Q: What does PBEsol give for MoN$_{2}$Zr (#187) (ε$_{biax}$ = +0.5% in the (0001) plane)?
A: The a-axis length is 2.994 angstrom, the unit-cell edge length c is 5.550 angstrom, the theoretical density is 8.296 g/cm³, the mean nearest-neighbour distance is 2.182 angstrom, the shortest Zr–neighbor distance in the first coordination shell is 2.290 angstrom and the maximum distance from Zr to its first-shell neighbors is 2.290 angstrom.

Task: estimate the PBE result for TiNbSe4 (P-6m2) (remark: doubtful: it includes the strain energy of another functional's geometry).
Answer: formation enthalpy -0.9 eV per atom